a mean-field microkinetic model on optB88-vdW//rev-vdW-DF2 (worse than guessing on published processes) predicts that thermal atomic layer deposition of Pt on Pt(111) from Pt(CH3)2(CO)2 and HCHO, with Pt(CH3)2(CO)2 dosed first (doses: 10 Pa for 2 s then 100 Pa for 10 s, with 5 s purges) (remark: this model missed its lab check; the model has no sink for the precursor's carbon, so any that stays limits growth; saturation is unsure, as dense layers rebuild the surface; no growth of Pt, with solid C favoured; that may be false, as this functional puts deposition too far uphill) has a net Pt growth per cycle (100 °C) of 0.00 atoms/nm², a net Pt growth per cycle (200 °C) of 0.00 atoms/nm², a net Pt growth per cycle (300 °C) of 0.00 atoms/nm² and a net Pt growth per cycle (400 °C) of 0.00 atoms/nm².